First-principles data

[GGA-PBEsol] PbSiTeO6 [P-6c2, No. 188]: static dielectric constant ε_0 = 15.3
[r2SCANh] Sr2Ag2SeTeF2 [Cm, No. 8]: theoretical band gap = 2.16 eV
[MACE-MPA-0 (machine-learned potential)] Fe3Sn2 [R-3m]: volume = 16.3 Å³/atom
[r²SCAN] Fe2Co5Zn [I4/mmm, No. 139]: DOS within ~0.2 eV of E_F = 0.456 states/eV per atom, spin polarization around the Fermi energy = -39.73 %, maximum site-projected spin moment = 3.018 μ_B